First-principles data

Within RPBE ΔSCF on r2SCAN+rVV10 geometries, a surface Co atom (bonded to 7 Si, and to I of the adsorbate; 0.5 Å below the adsorbate-free surface's top heavy atom; one of 3 alike) beside intact adsorbed SiI4 on adsorbate-free CoSi2(111) cut to expose an intact Si-Co-Si sandwich layer (surface concentration Γ = 0.91 nm⁻²) (remark: its lab check passed, but had no case like this; at best metastable, as a reacted form is lower) is found to have a cobalt 2p3/2 core-electron binding energy shift (ΔCEBE) from the same level in the substrate of -0.27 eV.
A Co atom (bonded to 7 C) of intact adsorbed CoCp(CO)2 on fluorinated (-111) facet of m-HfO2 (θ_F = 18.3 nm⁻²) (surface concentration Γ = 0.76 nm⁻²) was studied in r2SCAN ΔSCF on r2SCAN+rVV10 geometries (remark: not checked against measurements; the surface is metastable, as it has a lower form; a bond of the surface opens; less sure for a transition metal in a compound), where its Co 2p3/2 core-level shift relative to Co bonded to 7 C in gas-phase CpCo(CO)2 equals 0.43 eV, its initial-state part of the Co 2p3/2 shift (relative to Co bonded to 7 C in gaseous CoCp(CO)2) equals 1.42 eV and its final-state (screening) part of the Co 2p3/2 shift (relative to Co bonded to 7 C in gaseous CoCp(CO)2) equals -0.99 eV.
Within PBEsol ΔSCF on r2SCAN+rVV10 geometries, a surface Co atom (bonded to 9 Co, and to Zn of the adsorbate; level with the adsorbate-free surface's top heavy atom; one of 3 alike) beside the adsorbed product of the step ZnEt* → Zn* + Et* (earlier: ZnEt2 dissociates at its bond to Et) on clean Co(0001) (surface concentration Γ = 1.19 nm⁻²) (remark: its lab check passed, but had no case like this; the product may have lower forms; about the mean of a spin-split line) is found to have a cobalt 2p3/2 core-electron binding energy shift (ΔCEBE) from the same level in the substrate of -0.16 eV.